Calculated properties

formula & symmetry & system & functional & remark & workfunction [eV] \\
\hline
SrPtAgGa2 & P4/nmm & (100) surface, 8.8 Å film & r2SCAN meta-GGA & - & 3.65 \\
Sc3Sb2Te & C2/m & (100) surface, 14.5 Å film & GGA-PBEsol & - & 3.69 \\
La2NTe & P4/nmm & (100) surface, 9.4 Å film & r²SCAN+D3(BJ) & - & 2.38 \\
Ti$_2$NbAl$_3$ & Cmmm & (100) face, 9.9-Å-thick slab & optB86b-vdW & - & 4.19 \\
W$_2$MoGe$_2$Si$_4$ & I4mm & (110) face, 4.6-Å-thick slab & r²SCAN+SOC & - & 4.48 \\
InBiO$_4$ & Cmmm & (100) face, 10.2-Å-thick slab & GGA-PBEsol & - & 7.25 \\
CoGa$_2$ & Cmcm & (010) face, 12.6-Å-thick slab & HSE06 hybrid DFT & - & 3.86 \\
Co$_3$B & Pnma & (100) face, 10.2-Å-thick slab & r2SCAN meta-GGA & - & 4.48 \\
Y$_5$SnS$_4$ & I4/m & (001) face, 11.2-Å-thick slab & GGA-PBEsol & - & 3.11 \\
MnP-type RhAs & - & (100) face, 14.1-Å-thick slab & r2SCAN meta-GGA & - & 5.02 \\
Fe2Pt2PdNi2 & C2/m & (001) surface, 11.7 Å film & GGA-PBEsol & - & 4.45 \\
Sr$_2$Ir$_2$Si & C2/c & (100) face, 9.6-Å-thick slab & r2SCAN meta-GGA & - & 2.78 \\
Fe2Si & P-62m & (10-10) surface, 22.2 Å film & r2SCAN meta-GGA & - & 4.67 \\
La2RhAs2 & P63/mmc & (10-10) surface, 11.0 Å film & GGA-PBEsol & - & 3.13 \\
Au$_3$AgSn$_2$ & Cmcm & (100) face, 12.0-Å-thick slab & HSE06 hybrid DFT & - & 4.21 \\
BaYIn$_2$ & P4/mmm & (110) face, 5.5-Å-thick slab & HSE06 hybrid DFT & doubtful & 2.99 \\
V4AuCuC2 & P-6m2 & (11-20) surface, 7.2 Å film & HSE06 hybrid DFT & - & 3.90 \\
MnSi$_2$ & - & (001)-oriented film, approximately 15 Å thick, with Ge on the outermost Si sites & GGA-PBEsol & - & 4.86 \\
ZrTa$_2$ & P6$_3$/mmc & (10$\bar{1}$0) face, 4.8-Å-thick slab & DFT-LDA & - & 3.43 \\
YSc$_2$Cu & Cmcm & (110) face, 8.5-Å-thick slab & r2SCAN meta-GGA & - & 3.35 \\
Ti$_2$PdN & P6$_3$/mmc & (11$\bar{2}$0) face, 7.4-Å-thick slab & GGA-PBEsol & - & 3.58 \\
Sr$_6$RhSb$_2$ & P$\bar{6}$2m & (10$\bar{1}$0) face, 22.5-Å-thick slab & GGA-PBEsol & - & 2.53 \\
TiNb & - & (110)-oriented film, approximately 14 Å thick, with Zn on the outermost Nb sites & HSE06 hybrid DFT & - & 3.51 \\
Y$_2$InSn$_2$ & P4/mbm & (100) face, 3.9-Å-thick slab & HSE06 hybrid DFT & - & 4.61 \\